First-principles data

| crystal | case | method | remark | result |
|---|---|---|---|---|
| thermal atomic layer deposition of WSi2 on Si-terminated tetragonal WSi2(112) using W((CH3)3CN)2(N(CH3)2)2 followed by SiH3N(CH3)2 | doses: 10 Pa for 2 s then 100 Pa for 10 s, with 5 s purges | a mean-field microkinetic model on optB88-vdW//rev-vdW-DF2 (worse than guessing on published processes) | this model missed its lab check; growth from the precursor alone may be false; the model has no sink for the precursor's carbon, so any that stays limits growth; saturation is unsure, as dense layers rebuild the surface; self-limited growth, off the film's composition, with solid Si3N4 favoured | net Si deposition per ALD cycle at 400 °C 0.00 atoms/nm²; net W deposition per ALD cycle at 400 °C 8.3 atoms/nm² |
| thermally driven ALD of TaSi2 on (10-12)-oriented, Si-terminated TaSi2 with the pulse sequence Ta((CH3)3CN)(N(CH3)2)3 → SiH4 | doses: 10 Pa for 2 s then 100 Pa for 10 s, with 5 s purges | a mean-field microkinetic model on RPBE//rev-vdW-DF2 (worse than guessing on published processes) | this model missed its lab check; growth from the precursor alone may be false; the model has no sink for the precursor's carbon, so any that stays limits growth; saturation is unsure, as dense layers rebuild the surface; no growth of TaSi2; that may be false, as this functional puts deposition too far uphill | net Si deposition per ALD cycle at 100 °C 0.00 atoms/nm²; net Ta deposition per ALD cycle at 100 °C 0.00 atoms/nm²; net Si deposition per ALD cycle at 200 °C 0.00 atoms/nm²; net Ta deposition per ALD cycle at 200 °C 0.00 atoms/nm²; net Si deposition per ALD cycle at 300 °C 0.00 atoms/nm²; net Ta deposition per ALD cycle at 300 °C 0.00 atoms/nm² |
| AB-type thermal ALD process (A = TiBr4, B = SiH3CH3) for TiSi2 on Si-terminated TiSi2(111) in the C54 structure | doses: 10 Pa for 2 s then 100 Pa for 10 s, with 5 s purges | a mean-field microkinetic model on r²SCAN+rVV10//rev-vdW-DF2 (worse than guessing on published processes) | this model missed its lab check; saturation is unsure, as dense layers rebuild the surface; no growth of TiSi2, with solid SiC favoured; that may be false, as this functional puts deposition too far uphill; not yet steady | net Si deposition per ALD cycle at 200 °C 0.00 atoms/nm²; net Ti deposition per ALD cycle at 200 °C 0.00 atoms/nm² |
| thermal atomic layer deposition of TiSi on the silicon-terminated TiSi(210) surface (lattice parameters b < c < a) using TiBr4 followed by SiH4 | doses: 10 Pa for 2 s then 100 Pa for 10 s, with 5 s purges | a mean-field microkinetic model on rev-vdW-DF2 (worse than guessing on published processes) | this model missed its lab check; no growth of TiSi; that may be false, as this functional puts deposition too far uphill | net Si deposition per ALD cycle at 100 °C 0.00 atoms/nm²; net Ti deposition per ALD cycle at 100 °C 0.00 atoms/nm²; net Si deposition per ALD cycle at 200 °C 0.00 atoms/nm²; net Ti deposition per ALD cycle at 200 °C 0.00 atoms/nm²; net Si deposition per ALD cycle at 300 °C 0.00 atoms/nm²; net Ti deposition per ALD cycle at 300 °C 0.00 atoms/nm² |